Computed values

Formula & Symmetry & System & Method & Quadrupole coupling eQVzz/h of ⁶⁹Ga [MHz] & Net spin on the atom (in its Voronoi cell) [electrons] \\
\hline
wurtzite gallium nitride & P6$_{3}$mc, hexagonal & vacancy–calcium defect pair (V$_\text{N}$–Ca$_\text{Ga}$), charge +1, spin 1/2, about Cs symmetry, nucleus: Ga with 4 N at 1.92 to 1.98 Å, 3.02 Å from the atom with the most spin, mean of 2 alike & r2SCAN on HSE06 geometries & 12.0 & 0.005 \\